formula  symmetry  case  functional  result
GaAsP2Se6  P21  -  DFT-PBEsol  lattice constant a 6.597 Å; cell parameter along the b axis 7.424 Å; c-axis length 9.696 Å; mass density 4.760 g cm⁻³; mean nearest-neighbour distance 2.296 Å; β (conventional cell) 91.59 degrees
Ni3Pd3GeSi2  Pm  -1.5% uniaxial strain along [100]  DFT-PBEsol  lattice constant a 6.116 Å; cell parameter along the b axis 3.426 Å; c-axis length 6.204 Å; mass density 9.068 g cm⁻³; mean nearest-neighbour distance 2.339 Å; shortest center-to-vertex distance in the Ni coordination polyhedron 2.275 Å